Hg7Cu (space group #65) / DFT-r2SCAN / D(E) averaged from about 0.2 eV below to about 0.2 eV above E_F: 0.328 states/eV per atom
BaNiPb3 (space group #107), lattice parameters set to BaNiSn3 values / TM / D(E) averaged from about 0.2 eV below to about 0.2 eV above E_F: 0.348 states/eV per atom
ErB2C (space group #51) / DFT-PBEsol (remark: doubtful) / D(E) averaged from about 0.2 eV below to about 0.2 eV above E_F: 1.200 states/eV per atom
Ti2InN MAX phase, uniaxially strained by -0.8% along [1-100] / v2-sregTM / D(E) averaged from about 0.2 eV below to about 0.2 eV above E_F: 0.530 states/eV per atom
TiCu3 (space group #221) / DFT-PBEsol / D(E) averaged from about 0.2 eV below to about 0.2 eV above E_F: 1.456 states/eV per atom / mean Fermi speed: 2.242 10⁵ m/s / DOS spin polarization near E_F: 25.82 % / G_VRH: 36.72 GPa / Hill-averaged Young's modulus: 101.6 GPa / elastic tensor component C12: 136.3 GPa
MgMnSi (space group P4/nmm), -1.2% uniaxial strain along [001] / DFT (LDA) / D(E) averaged from about 0.2 eV below to about 0.2 eV above E_F: 0.509 states/eV per atom / DOS spin polarization near E_F: -21.11 % / maximum spin magnetic moment on a single atom: 2.048 μ_B
Zr6ZnBi2 (space group #189) / AM05 / D(E) averaged from about 0.2 eV below to about 0.2 eV above E_F: 0.578 states/eV per atom
PdTe (space group F-43m) / rSCAN / D(E) averaged from about 0.2 eV below to about 0.2 eV above E_F: 0.795 states/eV per atom / energy difference ΔE with respect to the P63/mmc phase: 189.2 meV atom⁻¹
LiNbPt2 (space group #123), +2% (001) biaxial strain, out-of-plane dimension fixed / DFT-PBEsol / D(E) averaged from about 0.2 eV below to about 0.2 eV above E_F: 0.609 states/eV per atom / mean Fermi speed: 5.348 10⁵ m/s / energy difference ΔE with respect to the unstrained lattice: 12.31 meV atom⁻¹ / avg. in-plane stress (+ = tension): 6.472 GPa
Mn2CoIn (space group #216), ε_biax = +1.2% in the (001) plane / DFT-PBEsol (remark: doubtful) / D(E) averaged from about 0.2 eV below to about 0.2 eV above E_F: 0.612 states/eV per atom / mean Fermi speed: 1.752 10⁵ m/s / DOS spin polarization near E_F: 8.54 % / maximum spin magnetic moment on a single atom: 3.113 μ_B / energy difference ΔE with respect to the unstrained lattice: 1.705 meV atom⁻¹ / avg. in-plane stress (+ = tension): 1.575 GPa
MgZrZn (space group #129), under +3% shear between [100] and [001] / DFT-HSE06 / D(E) averaged from about 0.2 eV below to about 0.2 eV above E_F: 0.493 states/eV per atom / energy difference ΔE with respect to the unstrained lattice: 3.854 meV atom⁻¹ / τ: 2.075 GPa
FePdNi4 (space group #12) / MVS / D(E) averaged from about 0.2 eV below to about 0.2 eV above E_F: 0.894 states/eV per atom / DOS spin polarization near E_F: -71.12 % / maximum spin magnetic moment on a single atom: 3.126 μ_B
Y4SeTe5 (space group C2/m) / r2SCAN-L / D(E) averaged from about 0.2 eV below to about 0.2 eV above E_F: 0.147 states/eV per atom
WReO6, nanosheet / DFT-PBEsol / D(E) averaged from about 0.2 eV below to about 0.2 eV above E_F: 0.351 states/eV per atom
Au2Ga2C3 (space group #160) / revTPSS / D(E) averaged from about 0.2 eV below to about 0.2 eV above E_F: 0.400 states/eV per atom
GeCSn6 (space group #35) / DFT-HSE06 (remark: doubtful) / D(E) averaged from about 0.2 eV below to about 0.2 eV above E_F: 0.187 states/eV per atom